Within r²SCAN, Ti on Hf's site in monoclinic HfO2 (P21/c) (net spin 1 μB at charge -1 and 2 μB at charge -2) (remark: such energies were too low in their lab check) is found to have a vertical photoionization energy for electron emission from charge state -2 of 0.88 eV.